With r2SCAN meta-GGA, we obtain for Cs3Na6SbAs2O12 (space group I222) (+4.5% shear strain between [010] and [001]) a CBM effective mass of 0.53 m_0.

With r2SCAN meta-GGA, we obtain for CuLuO3 (space group Pbcm, orthorhombic) a CBM effective mass of 2.86 m_0.

Calculations on CuF6La (space group R-3m, rhombohedral) with DFT (PBEsol) (remark: doubtful) yield a CBM effective mass of 1.04 m_0.

With DFT (PBEsol), we obtain for BiS3Sc (space group R3c, rhombohedral) (+1% (0001) biaxial strain) (remark: doubtful) a CBM effective mass of 0.75 m_0.

With mBJ, we obtain for polar orthorhombic O2Zr (strained +3% in shear between [010] and [100]) (remark: doubtful) a CBM effective mass of 1.45 m_0.

With r2SCAN meta-GGA, we obtain for CdPb4S4Te (space group I4/m, tetragonal) (uniaxially strained by +1% along [100], zero transverse strain) a CBM effective mass of 0.24 m_0.

Calculations on Al4GaNP4 (space group Imm2) (+2% uniaxial strain along [001], other dimensions held) with DFT (PBEsol) yield a CBM effective mass of 0.18 m_0.

Calculations on AlGaIn2Se4 (space group P1, triclinic) (-0.8% (010) biaxial strain) with r2SCAN meta-GGA yield a CBM effective mass of 0.19 m_0.

With r2SCAN meta-GGA, we obtain for AgBr2FeI2 (space group C2, monoclinic) a CBM effective mass of 4.23 m_0.

Calculations on CdPb3S2Se2 (space group R3m, rhombohedral) (-2.25% (11-20) biaxial strain) with r2SCAN+rVV10 (remark: doubtful) yield a CBM effective mass of 0.24 m_0.

Calculations on InNbO4 (space group P2/c) (+0.8% uniaxial strain along [100]) with r2SCAN meta-GGA (remark: doubtful) yield a CBM effective mass of 1.14 m_0.

Calculations on CKN (space group R3m, rhombohedral) (P = 10 GPa) with DFT-LDA yield a CBM effective mass of 0.67 m_0.

With r2SCAN meta-GGA, we obtain for CsKCa2Sb2 (space group P4mm) a CBM effective mass of 0.64 m_0.

With rVV10, we obtain for CH3F2NOS (space group P-1, triclinic) (P = 0.5 GPa) a CBM effective mass of 1.27 m_0.

With HSE06 hybrid DFT, we obtain for orthoenstatite-type GeMgO3 (-2.25% (001) biaxial strain) a CBM effective mass of 0.39 m_0.

With DFT-LDA, we obtain for Al3InP4 (space group P-4m2, tetragonal) (remark: doubtful) a CBM effective mass of 0.33 m_0.